First-principles data

We ran r2SCAN on K2NiS2 [Immm] and found that its mh* (∥ a) is 1.2 mₑ and its mh* along b is 4.2 mₑ.
When Tl2Mn2TiTe6 [C2/m] is calculated with r2SCAN+rVV10, the plasma frequency is 2.19 eV, the rms Fermi velocity ⟨v_F²⟩^(1/2) is 3.64 ×10⁵ m/s, the product of resistivity and mean free path is 40.0 ×10⁻¹⁶ Ω m², the min. plasma freq. is 1.85 eV, the maximum Drude plasma frequency is 2.49 eV and the figure of merit ρλ along the optimal transport axis is 31.8 ×10⁻¹⁶ Ω m².
When ZnAlBS4 [I-4] is calculated with r2SCAN, the splitting of the top two valence bands is 0.22 eV.
We ran r2SCAN+rVV10 on BiIn2Se4I [Pnma] and found that its electron effective mass me* along the b direction is 0.22 mₑ, its effective electron mass in the a direction is 0.77 mₑ and its electron effective mass along the c axis is 2.1 mₑ.
We ran r2SCAN+rVV10 on Rb2K2HgBi2 [R-3m] and found that its average Bader volume of Rb is 35.8 Å^3, its average Bader volume of K is 28.0 Å^3, its average Bader volume of Hg is 45.9 Å^3 and its average Bader volume of Bi is 72.9 Å^3.
When Cu2SbTe2 [P63/mmc] is calculated with r2SCAN+rVV10, the Cu 3d partial density of states at the Fermi level per eV per Cu atom is 0.15, the Sb 5s partial density of states at the Fermi level per eV per Sb atom is 0.080, the Sb 5p partial density of states at the Fermi level per eV per Sb atom is 0.26, the Te 5s partial density of states at the Fermi level per eV per Te atom is 0.012 and the Te 5p partial density of states at the Fermi level per eV per Te atom is 0.66.
When VWFe [P4/nmm] is calculated with r2SCAN, the unscreened Drude plasma frequency ħω_p is 4.97 eV, the lowest unscreened intraband plasma energy over electric-field directions is 4.47 eV, the lowest-energy plasmon is 15.85 eV, the solar-weighted absorptance of an optically thick sample is 40 %, the T_vis of a 10 nm film is 14 % and the bandwidth of hyperbolic dispersion is 0.00 eV.
When CaTiN2 [R-3m] is calculated with HSE06, the calculated min. direct gap is 2.06 eV and the calculated Eg (with SOC) is 0.84 eV.